hybrid DFT (HSE06) run on Al₂SbAs (Cmmm, No. 65) finished: enthalpy of formation = -0.37 eV atom⁻¹
DFT (r2SCAN) run on LaIrAuGa₂ (P4/nmm, No. 129) finished: density of states N(E) averaged over approximately EF ± 0.2 eV = 0.654 states/eV per atom
CAM-B3LYP run on Cd₇ZnSe₅Te₃ (P3m1, No. 156), V_Cd⁰ center (site 5 of 7), supercell of 48 atoms finished: calculated energy gap between occupied and unoccupied states = 0.000 eV, maximum local spin moment = 0.125 μB
DFT (r2SCAN) run on Li₂TlCl₃, (010) slab, about 8 Å thick, orientation given in the ordered crystal's axes, with indium in place of the outermost thallium finished: calculated VBM–CBM gap = 3.55 eV
MS2 run on GaAl₂As₃ (Pmn2₁, No. 31), (010) face, 12.1 Å thick film (remark: doubtful: it includes the strain energy of another functional's geometry) finished: specific surface energy = 0.88 J m⁻²
r2SCAN+D3(BJ) run on WMo4S10 (Cm) finished: average interlayer distance d = 6.156 Å
optPBE-vdW run on polonium(II) sulfide (PoS) (P1, No. 1), V_Po⁰ center (1-fold site), in the sulfur-rich limit, using a cell of 24 atoms (remark: doubtful: it includes the strain energy of another functional's geometry) finished: defect formation energy = 1.15 eV
hybrid DFT (HSE06) run on Co₃NiO₈ (R3̄m, No. 166), 2D sheet, thickness 1 layer (remark: doubtful: it includes the strain energy of another functional's geometry) finished: enthalpy of formation = -0.82 eV atom⁻¹
HLE17 run on AlB₂PAs₂ (Imm2, No. 44) finished: electron effective mass m* = 0.49 mₑ
DFT-PBEsol run on La₂CoPdC (P4/mmm, No. 123), V_La⁰ center, 30-atom supercell, referenced to the pure elements finished: defect formation energy = 2.98 eV
SevenNet-0 (machine-learned potential) run on La₂IrRhP₂O₂ (P4̄m2, No. 115), V_O⁰ center (site 1 of 2), 32-atom supercell, referenced to the pure elements finished: defect formation energy = 4.48 eV
DFT (LDA) run on Y₄S₃O₄ (Amm2, No. 38), F_O center (site 2 of 3), 1-in-12 replacement (remark: doubtful: it includes the strain energy of another functional's geometry) finished: ΔE_sub = 0.53 eV
WC run on W₃GeSi₅, (110) slab, approximately 9 Å thick, with Pt on the outermost Ge sites finished: density of states N(E) averaged over approximately EF ± 0.2 eV = 0.476 states/eV per atom
DFT-PBEsol run on Zr₄VMo₅Ir₂ (Amm2, No. 38) finished: enthalpy of formation = -0.37 eV atom⁻¹
hybrid DFT (HSE06) run on Sr₃Al₂SnO₉ (P3̄m1, No. 164), V_Al⁰ center, supercell of 45 atoms finished: density of states N(E) averaged over approximately EF ± 0.4 eV = 0.475 states/eV per atom
r2SCANh run on Cu₂MnSiSe₄ (I4̄2m, No. 121) finished: calculated largest Eg near the Fermi energy = 1.702 eV, calculated energy gap between occupied and unoccupied states = 1.702 eV, maximum local spin moment = 4.503 μB